Computed values

GaMe3 adsorbed on Si(100)-(2×1), with one F on each dimer atom (coverage 0.85 per nm², reacted: split into GaC2H6 (on Si) and CH3 (on Si), 1 Ga-C bond opened) was studied in rev-vdW-DF2//r²SCAN+rVV10 (remark: not checked against measurements; other products may be lower), where its reactive adsorption energy from the gas (negative if exothermic) equals -1.00 eV. C2F4 adsorbed on the α-cristobalite SiO2 (101) surface (4.9 single silanols nm⁻²) (coverage 0.61 per nm², reacted: C2HOF4 (with OH from the surface, on Si)) was studied in RPBE-D3//r²SCAN+rVV10 (remark: the same calculation in r2SCAN+rVV10 missed its lab check; other products may be lower), where its reactive adsorption energy from the gas (negative if exothermic) equals -0.33 eV. XeF2 on chlorinated monoclinic HfO2(-111) with 2.3 singly coordinated (terminal) and 6.9 bridging Cl per nm² (coverage 0.76 per nm², reacted: split into Xe (unbound) and 2 × F (on Hf), 2 Xe-F bonds opened) was studied in r²SCAN+rVV10 (remark: not checked against measurements; other products may be lower), where its reactive adsorption energy from the gas (negative if exothermic) equals -3.33 eV.